Ru2Al3 (space group I4/mmm), vacancy-mediated migration of molybdenum, Al-substitutional, in a pair with V_Al, rich limits at Δμi = 0 or zero vacancy formation energy, whichever is reached first, without other compounds by optB86b-vdW on r2SCAN geometries (remark: the same calculation in r2SCAN missed its lab check; diffusion in real samples may be far faster) → activation energy of diffusion with equilibrium vacancies, Ru-rich 2.64 eV, activation energy of diffusion with equilibrium vacancies, Al-rich 3.76 eV
nickel monoaluminide (space group Pm-3m), vacancy-mediated migration of antimony, Al-substitutional, in a pair with V_Al, rich limits at Δμi = 0 or zero vacancy formation energy, whichever is reached first, without other compounds by r²SCAN (remark: this method missed its lab check; an upper bound; diffusion in real samples may be far faster) → activation energy of diffusion with equilibrium vacancies, Ni-rich 2.64 eV, activation energy of diffusion with equilibrium vacancies, Al-rich 3.70 eV
nickel disilicide (space group Fm-3m), migration of the nickel vacancy, self-diffusion, chemical potentials bounded by the elemental phases or spontaneous vacancy formation, competing compounds not considered by RPBE on r2SCAN geometries (remark: the same calculation in r2SCAN missed its lab check; diffusion in real samples may be far faster) → activation energy of diffusion with equilibrium vacancies, Ni-rich 5.17 eV, activation energy of diffusion with equilibrium vacancies, Si-rich 4.23 eV
titanium diboride (space group P6/mmm), vacancy-mediated migration of bismuth, Ti-substitutional, in a pair with V_Ti, rich limits at Δμi = 0 or zero vacancy formation energy, whichever is reached first, without other compounds by RPBE on r2SCAN geometries (remark: the same calculation in r2SCAN missed its lab check; may not be converged with the cell's size; an upper bound; diffusion in real samples may be far faster) → activation energy of diffusion with equilibrium vacancies, Ti-rich 9.57 eV, activation energy of diffusion with equilibrium vacancies, B-rich 6.47 eV
Os (space group P63/mmc), Na migration by the vacancy mechanism, on Os's site, paired with a vacancy of Os by PBEsol on r2SCAN geometries (remark: the same calculation in r2SCAN missed its lab check on differences between solutes) → intrinsic diffusion activation energy (equilibrium vacancies) 6.08 eV, activation energy of diffusion at a fixed vacancy concentration 2.60 eV
niobium trialuminide (space group I4/mmm), vacancy-mediated migration of gallium, Al-substitutional, in a pair with V_Al, rich limits at Δμi = 0 or zero vacancy formation energy, whichever is reached first, without other compounds by r²SCAN (remark: this method missed its lab check; diffusion in real samples may be far faster) → activation energy of diffusion with equilibrium vacancies, Nb-rich 2.90 eV, activation energy of diffusion with equilibrium vacancies, Al-rich 3.54 eV
divanadium nitride (space group P-31m), vacancy-mediated migration of chromium, at a V lattice site with a paired V vacancy, rich limits bounded by the pure elements or by spontaneously forming vacancies, no competing compounds included by PBEsol on r2SCAN geometries (remark: the same calculation in r2SCAN missed its lab check; diffusion in real samples may be far faster) → activation energy of diffusion with equilibrium vacancies, V-rich 5.69 eV, activation energy of diffusion with equilibrium vacancies, N-rich 4.01 eV
ditantalum carbide (space group P-3m1), vacancy-mediated migration of tin, Ta-substitutional, in a pair with V_Ta, rich limits at Δμi = 0 or zero vacancy formation energy, whichever is reached first, without other compounds by optB86b-vdW on r2SCAN geometries (remark: the same calculation in r2SCAN missed its lab check; diffusion in real samples may be far faster) → activation energy of diffusion with equilibrium vacancies, Ta-rich 8.40 eV, activation energy of diffusion with equilibrium vacancies, C-rich 7.41 eV
ZrC (space group Fm-3m), Ir migration by the vacancy mechanism, on C's site, paired with a vacancy of C, rich limits set by the pure elements or spontaneous vacancies, ignoring other compounds by PBEsol on r2SCAN geometries (remark: the same calculation in r2SCAN missed its lab check; diffusion in real samples may be far faster) → activation energy of diffusion with equilibrium vacancies, Zr-rich 2.15 eV, activation energy of diffusion with equilibrium vacancies, C-rich 3.12 eV
titanium monosilicide (space group Pnma), vacancy-mediated migration of copper, Si-site substitution plus Si vacancy, b < c < a cell convention, element-rich limits at the elemental phases or spontaneous vacancy onset, ignoring other compounds by optB86b-vdW on r2SCAN geometries (remark: the same calculation in r2SCAN missed its lab check; an upper bound; diffusion in real samples may be far faster) → activation energy of diffusion with equilibrium vacancies, Ti-rich 4.06 eV, activation energy of diffusion with equilibrium vacancies, Si-rich 5.60 eV
trimolybdenum silicide (space group Pm-3n), vacancy-mediated migration of titanium, Mo-substitutional, in a pair with V_Mo, rich limits at Δμi = 0 or zero vacancy formation energy, whichever is reached first, without other compounds by PBEsol on r2SCAN geometries (remark: the same calculation in r2SCAN missed its lab check; diffusion in real samples may be far faster) → activation energy of diffusion with equilibrium vacancies, Mo-rich 5.55 eV, activation energy of diffusion with equilibrium vacancies, Si-rich 5.05 eV
molybdenum mononitride (space group Pnma), vacancy-mediated migration of gallium, Mo-site substitution plus Mo vacancy, b < c < a cell convention, element-rich limits at the elemental phases or spontaneous vacancy onset, ignoring other compounds by optB86b-vdW on r2SCAN geometries (remark: the same calculation in r2SCAN missed its lab check; the perfect host can distort, which makes this less sure; a structure wasn't relaxed in its final electronic state; diffusion in real samples may be far faster) → activation energy of diffusion with equilibrium vacancies, Mo-rich 3.78 eV, activation energy of diffusion with equilibrium vacancies, N-rich 2.71 eV
titanium carbosilicide (space group P63/mmc), vacancy-mediated migration of silver, on the Si sublattice, in a pair with one Si vacancy by PBEsol on r2SCAN geometries (remark: the same calculation in r2SCAN missed its lab check; diffusion in real samples may be far faster) → Q with thermal equilibrium vacancies (relative to bulk Si) 3.20 eV
Ti2CN (space group I41/amd), Cr migration by the vacancy mechanism, an ordered alloy, on Ti's site, paired with a vacancy of Ti by optB86b-vdW on r2SCAN geometries (remark: the same calculation in r2SCAN missed its lab check; diffusion in real samples may be far faster) → Q with thermal equilibrium vacancies (relative to bulk Ti) 9.76 eV
tantalum(III) nitride (space group P-6m2), vacancy-mediated migration of platinum, N-substitutional, in a pair with V_N, rich limits at Δμi = 0 or zero vacancy formation energy, whichever is reached first, without other compounds by optB86b-vdW on r2SCAN geometries (remark: the same calculation in r2SCAN missed its lab check; an upper bound; diffusion in real samples may be far faster) → activation energy of diffusion with equilibrium vacancies, Ta-rich 5.46 eV, activation energy of diffusion with equilibrium vacancies, N-rich 8.13 eV
platinum dialuminide (space group Fm-3m), vacancy-mediated migration of titanium, Al-substitutional, in a pair with V_Al, rich limits at Δμi = 0 or zero vacancy formation energy, whichever is reached first, without other compounds by RPBE on r2SCAN geometries (remark: the same calculation in r2SCAN missed its lab check; diffusion in real samples may be far faster) → activation energy of diffusion with equilibrium vacancies, Pt-rich 1.75 eV, activation energy of diffusion with equilibrium vacancies, Al-rich 3.07 eV
Ni2Al3 (space group P-3m1), vacancy-mediated migration of antimony, solute Sb substituted for Ni plus an Ni vacancy as the starting pair, whose minimum-energy configuration has Sb on the Al site, rich conditions bounded by the pure elements or by vacancies forming spontaneously, ignoring competing phases by optB86b-vdW on r2SCAN geometries (remark: the same calculation in r2SCAN missed its lab check; may not be converged with the cell's size; an upper bound; diffusion in real samples may be far faster) → activation energy of diffusion with equilibrium vacancies, Ni-rich 3.05 eV, activation energy of diffusion with equilibrium vacancies, Al-rich 1.51 eV
rhodium aluminide (space group Pm-3m), vacancy-mediated migration of cadmium, Rh-substitutional, in a pair with V_Rh, rich limits at Δμi = 0 or zero vacancy formation energy, whichever is reached first, without other compounds by optB86b-vdW on r2SCAN geometries (remark: the same calculation in r2SCAN missed its lab check; may not be converged with the cell's size; an upper bound; diffusion in real samples may be far faster) → activation energy of diffusion with equilibrium vacancies, Rh-rich 4.81 eV, activation energy of diffusion with equilibrium vacancies, Al-rich 3.08 eV
ruthenium monosilicide (space group Pm-3m), vacancy-mediated migration of antimony, Si-substitutional, in a pair with V_Si, rich limits at Δμi = 0 or zero vacancy formation energy, whichever is reached first, without other compounds by optB86b-vdW on r2SCAN geometries (remark: the same calculation in r2SCAN missed its lab check; diffusion in real samples may be far faster) → activation energy of diffusion with equilibrium vacancies, Ru-rich 2.06 eV, activation energy of diffusion with equilibrium vacancies, Si-rich 2.66 eV
titanium (space group P63/mmc), vacancy-mediated migration of rhodium, on the Ti sublattice, in a pair with one Ti vacancy by PBEsol on r2SCAN geometries (remark: the same calculation in r2SCAN missed its lab check on differences between solutes; a lower path may be missing) → intrinsic diffusion activation energy (equilibrium vacancies) 2.72 eV, activation energy of diffusion at a fixed vacancy concentration 0.50 eV
Nb (space group Im-3m), Ag migration by the vacancy mechanism, on Nb's site, paired with a vacancy of Nb by RPBE on r2SCAN geometries (remark: the same calculation in r2SCAN missed its lab check on differences between solutes) → intrinsic diffusion activation energy (equilibrium vacancies) 3.19 eV, activation energy of diffusion at a fixed vacancy concentration 0.58 eV
zirconium(III) nitride (space group Fm-3m), vacancy-mediated migration of cadmium, N-substitutional, in a pair with V_N, rich limits at Δμi = 0 or zero vacancy formation energy, whichever is reached first, without other compounds by r²SCAN (remark: this method missed its lab check; diffusion in real samples may be far faster) → activation energy of diffusion with equilibrium vacancies, Zr-rich 3.17 eV, activation energy of diffusion with equilibrium vacancies, N-rich 5.39 eV
TiTaN2 (space group I41/amd), vacancy-mediated migration of tin, atomically ordered alloy, impurity substituting for nitrogen and paired with a vacant nitrogen site by r²SCAN (remark: this method missed its lab check; diffusion in real samples may be far faster) → activation energy of diffusion with equilibrium vacancies, referenced to N2 3.76 eV
ruthenium monoaluminide (space group Pm-3m), vacancy-mediated migration of chromium, Ru-substitutional, in a pair with V_Ru, rich limits at Δμi = 0 or zero vacancy formation energy, whichever is reached first, without other compounds by RPBE on r2SCAN geometries (remark: the same calculation in r2SCAN missed its lab check; an upper bound; diffusion in real samples may be far faster) → activation energy of diffusion with equilibrium vacancies, Ru-rich 3.62 eV, activation energy of diffusion with equilibrium vacancies, Al-rich 2.35 eV
vanadium(III) nitride (space group P-6m2), vacancy-mediated migration of indium, at a V lattice site with a paired V vacancy, rich limits bounded by the pure elements or by spontaneously forming vacancies, no competing compounds included by r²SCAN (remark: this method missed its lab check; a structure wasn't relaxed in its final electronic state; diffusion in real samples may be far faster) → activation energy of diffusion with equilibrium vacancies, V-rich 6.38 eV, activation energy of diffusion with equilibrium vacancies, N-rich 3.67 eV
hafnium metal (space group P63/mmc), vacancy-mediated migration of osmium, on the Hf sublattice, in a pair with one Hf vacancy by optB86b-vdW on r2SCAN geometries (remark: the same calculation in r2SCAN missed its lab check on differences between solutes) → intrinsic diffusion activation energy (equilibrium vacancies) 3.12 eV, activation energy of diffusion at a fixed vacancy concentration 0.80 eV
titanium disilicide (space group Cmcm), vacancy-mediated migration of iridium, replacing silicon, paired with a silicon vacancy, axes a < c < b, rich limits from the pure elements or spontaneous vacancy formation, competing compounds not considered by r²SCAN (remark: this method missed its lab check; diffusion in real samples may be far faster) → activation energy of diffusion with equilibrium vacancies, Ti-rich 1.45 eV, activation energy of diffusion with equilibrium vacancies, Si-rich 2.15 eV
niobium disilicide (space group P6222), vacancy-mediated migration of aluminum, Si-substitutional, in a pair with V_Si, rich limits at Δμi = 0 or zero vacancy formation energy, whichever is reached first, without other compounds by optB86b-vdW on r2SCAN geometries (remark: the same calculation in r2SCAN missed its lab check; diffusion in real samples may be far faster) → activation energy of diffusion with equilibrium vacancies, Nb-rich 2.38 eV, activation energy of diffusion with equilibrium vacancies, Si-rich 3.18 eV
Ag (space group Fm-3m), Os migration by the vacancy mechanism, on Ag's site, paired with a vacancy of Ag by PBEsol on r2SCAN geometries (remark: the same calculation in r2SCAN missed its lab check on differences between solutes) → intrinsic diffusion activation energy (equilibrium vacancies) 2.65 eV, activation energy of diffusion at a fixed vacancy concentration 1.66 eV
Ta2AlC (space group P63/mmc), vacancy-mediated migration of germanium, on the Al sublattice, in a pair with one Al vacancy by optB86b-vdW on r2SCAN geometries (remark: the same calculation in r2SCAN missed its lab check; diffusion in real samples may be far faster) → Q with thermal equilibrium vacancies (relative to bulk Al) 3.40 eV
molybdenum monophosphide (space group P-6m2), vacancy-mediated migration of bismuth, Mo-substitutional, in a pair with V_Mo, rich limits at Δμi = 0 or zero vacancy formation energy, whichever is reached first, without other compounds by RPBE on r2SCAN geometries (remark: the same calculation in r2SCAN missed its lab check; a structure wasn't relaxed in its final electronic state; a saddle isn't fully relaxed; an upper bound; diffusion in real samples may be far faster) → activation energy of diffusion with equilibrium vacancies, Mo-rich 5.40 eV, activation energy of diffusion with equilibrium vacancies, P-rich 4.15 eV
niobium(III) nitride (space group P-6m2), vacancy-mediated migration of titanium, Nb-substitutional, in a pair with V_Nb, rich limits at Δμi = 0 or zero vacancy formation energy, whichever is reached first, without other compounds by optB86b-vdW on r2SCAN geometries (remark: the same calculation in r2SCAN missed its lab check; diffusion in real samples may be far faster) → activation energy of diffusion with equilibrium vacancies, Nb-rich 6.53 eV, activation energy of diffusion with equilibrium vacancies, N-rich 3.86 eV